## platinum (No. 225), free-standing [111] nanowire (d = 0.58 nm), 12 atoms per repeat
DFT-PBEsol results
broken-bond fraction of the ideal bulk-truncated structure (bulk bonds ≤ 3.32 Å): 46 %
proportion of under-coordinated atoms in the unrelaxed, as-cut geometry: 100 %

## niobium (No. 229), free-standing [110] nanowire (d = 1.34 nm), 36 atoms per repeat
DFT-r2SCAN results
broken-bond fraction of the ideal bulk-truncated structure (bulk bonds ≤ 3.45 Å): 22 %
proportion of under-coordinated atoms in the unrelaxed, as-cut geometry: 67 %